Within DFT-r2SCAN, VNbO4 (space group Cmmm, No. 65) (no spin) (remark: doubtful: it includes the strain energy of another functional's geometry) is found to have a ΔE with respect to the FM-initialized state of 676.0 meV per V atom. CsVI3 (space group P6_3/mmc, No. 194) (no spin) was studied in DFT-PBEsol, where its ΔE with respect to the FM-initialized state equals 1021 meV per V atom.